{"formula": "Ti (10-11) deposited on Os (10-10)", "xc": "r2SCAN+rVV10", "work of separation (WoS) [J/m^2]": 6.39, "shortest nearest-neighbour distance across the interface [angstrom]": 2.50, "interfacial contact potential [eV]": -1.11}
{"formula": "AlN (0001)A deposited on RuAs2 (010), coincidence cell 2", "xc": "r2SCAN+rVV10", "work of separation (WoS) [J/m^2]": 2.05, "shortest nearest-neighbour distance across the interface [angstrom]": 2.20, "interface dipole Δ [eV]": 0.809}